DFT results

crystal	functional	remark	activation barrier from the separately adsorbed reactants [eV]
reaction Rh(CH2CHCH2)3* + O* → Rh(CH2CHCH2)2(CH2CHCH)* + OH* on the Rh(111) surface	rev-vdW-DF2	this method missed its lab check; a lower path, on which other bonds change too, may exist; the barrier may be far too high, as the path may not begin at the reactant's lowest pose	1.30